First-principles data

| compound | symmetry | theory | density of states within about 0.2 eV of the Fermi energy [states/eV per atom] | avg. Fermi velocity v<sub>F</sub> [10⁵ m/s] |
|---|---|---|---|---|
| Sn<sub>2</sub>C | Fm-3m | LDA | 0.263 | 7.564 |